DFT results

Compound  System  Functional  Remark  Lower limit of log10 of the uptake rate on TiN(100) over that on SiO2 at 150 °C  Upper limit of the base-10 logarithm of the uptake rate on TiN(100) relative to SiO2 at 150 °C
clean TiN(100) vs. a-SiO2 with 4.1 OH/nm²  initial uptake of (2,4-dimethylpentadienyl)(ethylcyclopentadienyl)ruthenium after the inhibitor 3-hexyne (100 Pa; a full layer wherever it stays), precursor at 10 Pa  transition-state theory on optB88-vdW//r2SCAN+rVV10 (no better than guessing on published processes)  r2SCAN+rVV10 missed its lab check on sticking probabilities; first steps on ideal surfaces, not a film's selectivity; one patch of a glass that a learned potential made; the limits are for a further step that takes 1 s or no time; the slab has a lower form; this approach missed its lab check on selectivity; uptake on SiO2 is rough; uptake on TiN(100) is rough  -54.6  -50.4